compound	case	functional	remark	result
the aqueous oxidation of the Ge-Sn bond of GeF3-SnH3 (a cluster model of GeSn) by peracetic acid	3 further explicit waters, etchant at 1 mol/L, an alternative to the lowest path found, multistep oxidation	ωB97M-V/C-PCM//B3LYP-D4	this method missed its lab check; rough, as a constrained structure stands in for a saddle	ΔG‡ at 25 °C (maximum rise in G from the reactants or any prior minimum) 85.6 kJ/mol
the aqueous cleavage of the Si-N bond of Si(OH)3-NH2 (a cluster model of silicon nitride) by H2SO4	3 further explicit waters, etchant at 1 mol/L, its parts already together, associative path	PBE0-D3(BJ)/SMD//B3LYP-D4	this method missed its lab check; ωB97M-V's Si-N barriers are far below those from measured etch rates	ΔG‡ at 25 °C (maximum rise in G from the reactants or any prior minimum) 29.8 kJ/mol; log10 of the Eyring rate constant per bond (s⁻¹) at 25 °C and 1 M preassociated etchant 7.6
cleavage of the Zr–O bond by H3PO4 in water for the ZrF3-OZr(OH)3 cluster model of ZrO2	3 additional explicit waters, etchant concentration 1 mol L⁻¹, via initial coordination of the entering ligand to the metal, not the lowest route located	LC-ωPBE-D3(BJ)/SMD//B3LYP-D4	this method missed its lab check; the metal has fewer neighbors than in many solids, so may react far more easily than its film; the metal may hold too few waters; ωB97M-V's barriers on metals are below measured ones; forms with a further bridge, which can be much lower, were left out	ΔG‡ at 25 °C (maximum rise in G from the reactants or any prior minimum) 62.3 kJ/mol
Ge-H bond scission by HF in GeH(GeH3)2-H (a Ge model cluster) in water	4 additional explicit water molecules, 1 M etchant, direct pathway without adduct formation	ωB97M-V/SMD//B3LYP-D4	this method missed its lab check; ωB97M-V's barriers for Ge and SiGe are far above those from measured etch rates	ΔG‡ at 25 °C (maximum rise in G from the reactants or any prior minimum) 142.8 kJ/mol; log10 k (Eyring, per bond, k in s⁻¹, 25 °C, 1 M etchant) -12.2; Eyring log(k_2/M⁻¹ s⁻¹) per bond at 25 °C and infinite dilution -12.2
Ge(SiH3)3-SiH3 + H2O2 reaction in water (Ge–Si bond oxidation, cluster model of SiGe)	with 3 more explicit water molecules and 1 mol dm⁻³ etchant, oxidation in more than one step, not the most favourable route found	ωB97M-V/SMD//B3LYP-D4	this method missed its lab check; ωB97M-V's barriers for Ge and SiGe are far above those from measured etch rates	ΔG‡ at 25 °C (maximum rise in G from the reactants or any prior minimum) 126.4 kJ/mol
cleavage of the Si–Ge bond by H3PO4 in water for the SiH2(GeH3)-GeH3 cluster model of SiGe	3 additional explicit water molecules, 1 M etchant, direct pathway without adduct formation	ωB97M-V/SMD//B3LYP-D4	this method missed its lab check; ωB97M-V's barriers for Ge and SiGe are far above those from measured etch rates	ΔG‡ at 25 °C (maximum rise in G from the reactants or any prior minimum) 114.2 kJ/mol; log10 k (Eyring, per bond, k in s⁻¹, 25 °C, 1 M etchant) -7.2; Eyring log(k_2/M⁻¹ s⁻¹) per bond at 25 °C and infinite dilution -7.2
Ge-Si bond breaking by HF(aq) plus H3O⁺(aq) in SiGe modeled as a Ge(SiH3)(OH)2-SiH3 cluster	explicit solvation by 3 extra waters, 1 molar etchant in preassociated form, associative channel	LC-ωPBE-D3(BJ)/SMD//B3LYP-D4	this method missed its lab check; ωB97M-V's barriers for Ge and SiGe are far above those from measured etch rates	ΔG‡ at 25 °C (maximum rise in G from the reactants or any prior minimum) 175.1 kJ/mol; log10 of the Eyring rate constant per bond (s⁻¹) at 25 °C and 1 M preassociated etchant -17.9
the aqueous cleavage of the Si-Ge bond of SiH2(OH)-GeH3 (a cluster model of SiGe) by HF	3 further explicit waters, etchant at 1 mol/L, associative path	r2SCAN-D4/SMD//B3LYP-D4	this method missed its lab check; ωB97M-V's barriers for Ge and SiGe are far above those from measured etch rates	ΔG‡ at 25 °C (maximum rise in G from the reactants or any prior minimum) 59.7 kJ/mol; log10 k (Eyring, per bond, k in s⁻¹, 25 °C, 1 M etchant) 2.3
aqueous cleavage of the Si-Si bond of SiH2(OH)-SiH2CH3 (a cluster model of carbon-doped silicon) by HF2⁻	1 M etchant, 3 more waters treated explicitly, associative channel	DLPNO-CCSD(T)/CBS//B3LYP-D4 plus ωB97M-V/SMD solvation	this method missed its lab check	ΔG‡ at 25 °C (maximum rise in G from the reactants or any prior minimum) 99.6 kJ/mol; log10 k (Eyring, per bond, k in s⁻¹, 25 °C, 1 M etchant) -4.7
Si-N cleavage reaction in silicon nitride wet etching by aqueous NH2O⁻ (model cluster Si(OH)3-N(SiH3)2)	1 M etchant, 3 more waters treated explicitly, associative channel	LC-ωPBE-D3(BJ)/SMD//B3LYP-D4	this method missed its lab check; ωB97M-V's Si-N barriers are far below those from measured etch rates	ΔG‡ at 25 °C (maximum rise in G from the reactants or any prior minimum) 80.1 kJ/mol; log10 k (Eyring, per bond, k in s⁻¹, 25 °C, 1 M etchant) -1.2
Cl⁻-induced cleavage of the Ge–O bond in a Ge(OH)3-OSiH3 cluster representing the oxide of SiGe in water	1 M etchant, 3 more waters treated explicitly, associative channel	PBE0-D3(BJ)/SMD//B3LYP-D4	this method missed its lab check	ΔG‡ at 25 °C (maximum rise in G from the reactants or any prior minimum) 76.4 kJ/mol; log10 k (Eyring, per bond, k in s⁻¹, 25 °C, 1 M etchant) -0.6
the aqueous cleavage of the Si-C bond of Si(CH2SiH3)(OH)2-CH2SiH3 (a cluster model of SiC or SiCO) by water	3 further explicit waters, in pure water, direct path with no adduct	DLPNO-CCSD(T)/CBS//B3LYP-D4 plus ωB97M-V/SMD solvation	this method missed its lab check	ΔG‡ at 25 °C (maximum rise in G from the reactants or any prior minimum) 199.4 kJ/mol; log₁₀(k_TST/s⁻¹) per bond (pure H₂O, 25 °C) -22.1
aqueous cleavage of the Si-O bond of Si(CH3)(OH)2-OSiH3 (a cluster model of a low-k organosilicate) by HF with acetic acid	3 additional explicit water molecules, 1 M preassociated etchant, alternative associative pathway, not the lowest path found	r2SCAN-D4/SMD//B3LYP-D4	this method missed its lab check	ΔG‡ at 25 °C (maximum rise in G from the reactants or any prior minimum) 50.1 kJ/mol
aqueous-phase rupture of the Si–O linkage in SiF3-OSi(OH)3, a cluster mimicking SiO2, by a pair of HF molecules	explicit solvation by 3 extra waters, 1 molar etchant in preassociated form, associative channel	r2SCAN-D4/SMD//B3LYP-D4	this method missed its lab check	ΔG‡ at 25 °C (maximum rise in G from the reactants or any prior minimum) 34.0 kJ/mol; log10 of the Eyring rate constant per bond (s⁻¹) at 25 °C and 1 M preassociated etchant 6.8
Si-O bond breaking by H3PO4(aq) plus H3O⁺(aq) in SiO2 modeled as a Si(OH)3-OSiH3 cluster	explicit solvation by 3 extra waters, 1 molar etchant in preassociated form, associative channel	ωB97M-V/SMD//B3LYP-D4	this method missed its lab check; a lower path may exist	ΔG‡ at 25 °C (maximum rise in G from the reactants or any prior minimum) 67.2 kJ/mol; log10 of the Eyring rate constant per bond (s⁻¹) at 25 °C and 1 M preassociated etchant 1.0
the aqueous cleavage of the Ti-O bond of Ti(OH)3-OTi(OH)3 (a cluster model of TiO2) by H3PO4	3 further explicit waters, etchant at 1 mol/L, a path on which the metal first binds the new group	r2SCAN-D4/SMD//B3LYP-D4	this method missed its lab check; rough, as its top isn't a saddle; B3LYP-D4 and ωB97M-V disagree, so the saddle may be misplaced; the metal has fewer neighbors than in many solids, so may react far more easily than its film; the metal may hold too few waters; ωB97M-V's barriers on metals are below measured ones; forms with a further bridge, which can be much lower, were left out	ΔG‡ at 25 °C (maximum rise in G from the reactants or any prior minimum) 45.7 kJ/mol; log10 k (Eyring, per bond, k in s⁻¹, 25 °C, 1 M etchant) 4.8